First-principles data

According to hybrid DFT (HSE06), C on Ga's site with added H near the interface of Si3N4 on the polar faces of GaN (5.7 Å into the GaN from interface 1, the Ga face, (0001), of GaN against Si3N4) (remark: one site in one model; not checked against measurements) has an E_bind(H) w.r.t. H_i 4.9 Å into GaN, positive if bound, EF at CBM(GaN) of 2.98 eV.